optB88-vdW//r2SCAN+rVV10 run on Mo(110) (clean surface), reaction Mo(PhEt)2 → C16H19Mo* + H* (by C-H scission; Mo(PhEt)2 = bis(ethylbenzene)molybdenum) at a full inhibitor layer of butylphosphonic acid (bound by BuPO3H2 → PC4H10O3* + ½ H2; 5.9 per nm²), less one molecule per cell,, 1.54 nm² surface unit cell (remark: not checked against measurements; a structure isn't fully relaxed; from a constrained structure, not a true saddle; the reference layer relaxed to a lower form) finished: transition-state energy relative to the separated reactants = 4.39 eV, E_a from the adsorbed state = 5.15 eV, ΔE_TS = E_TS(with inhibitor) − E_TS(without inhibitor), best site on each surface = 7.25 eV
HSE run on α-Al2O3 (space group R-3c), P on Al's site, net spin 1 μB at charge -1 and 0 μB at charge -2 (remark: such values missed their lab check) finished: reorganization energy in charge state -1, from the optimized geometry of charge state -2 = 1.85 eV, dimensionless Huang–Rhys coupling constant S for the defect relaxing in charge state -1 from its charge -2 geometry = 37, energy of the effective phonon mode at charge -1, 1D configuration coordinate for the -1/-2 transition = 44 meV, reorganization energy in charge state -2, from the optimized geometry of charge state -1 = 1.67 eV, dimensionless Huang–Rhys coupling constant S for the defect relaxing in charge state -2 from its charge -1 geometry = 34, energy of the effective phonon mode at charge -2, 1D configuration coordinate for the -1/-2 transition = 42 meV
GGA-PBEsol run on diamond cubic Si, interstitial Au atom (Au_i), at the lowest point of the migration energy curve (remark: the same calculation in r2SCAN missed its lab check) finished: algebraically smallest eigenvalue of P_ij, the elastic dipole tensor, in the +1 charge state with E_F at the valence-band edge (positive if the crystal expands) = 8.5 eV, second-largest principal value of the elastic dipole tensor P_ij at q = +1 with the Fermi level at the valence band edge (positive sign for expansion) = 11.5 eV, highest principal component of the elastic dipole tensor, P_max (charge state +1, Fermi level at the valence band maximum, positive for expansion of the host) = 11.5 eV
HSE06 (relaxed in HSE06) + transition-state theory with r2SCAN prefactors run on V_O defect in amorphous In-Ga-Zn oxide, In/Ga/Zn = 1/2/1, 171-atom model no. 4 (remark: a learned potential made the glass; not checked against measurements; corrected for the glass's own relaxation) finished: activation energy E_a for diffusion of the defect with charge +2 between 100 and 400 °C = 1.90 eV, log10 of the diffusion prefactor in cm²/s (charge +2, 100 to 400 °C) = -1.5
LAK on r2SCAN geometries run on amorphous 2:3:1 indium-gallium-zinc oxide, In atom (bonded to 5 O and 1 H; to 6 O without the defect; 1.85 Å from the defect) at an O vacancy holding two H (charge 0; as two H on metals; the missing O was bonded to 1 In and 2 Ga; nearest metals Ga at 1.8 Å, In at 2.1 Å, Ga at 2.5 Å, Zn at 3.3 Å and Ga at 3.4 Å) (remark: such values missed their lab check, which had only other elements; a learned potential made the glass) finished: ¹¹⁵In nuclear quadrupole coupling constant (C_Q) = 192 MHz
r2SCAN+rVV10 run on polar Pca2_1 ZrO2(001) slab between the (110) faces of two tungsten electrodes shorted together, 4 cation monolayers, bcc tungsten epitaxially strained to the film, atomically sharp interfaces, single domain, P measured from cubic fluorite (remark: not checked against measurements; rough, as the film has no bulk-like middle) finished: normalized out-of-plane polarization P/P_bulk in the middle of the film = 108 %
scalar-relativistic r2SCAN run on V–Fe pair (neutral atoms, isolated), lowest-energy state found, ratio of the interatomic potential to the unscreened nuclear repulsion (remark: not checked against measurements) finished: interatomic screening function at 0.5 Å separation = 0.0616, interatomic screening function at 0.6 Å separation = 0.0369, interatomic screening function at 0.7 Å separation = 0.0226
ωB97M-V/SMD//B3LYP-D4 with 12 explicit outer waters and a learned potential's vibrations run on the aqueous conversion of [Zn(HO2)2(H2O)3] (trigonal bipyramidal, singlet, ligand bound by 2 O, protonated at O ×2) to [Zn(HO2)(H2O2)(OH)(H2O)2] (trigonal bipyramidal, singlet, ligand bound by 1 O and 1 OH, protonated at O ×2 and coordinated O), balanced by liquid water; ligand, in any protonation state: peroxide (remark: not checked against measurements; unsure by about 10 kJ/mol) finished: standard free energy change ΔG° at 25 °C = 6.0 kJ/mol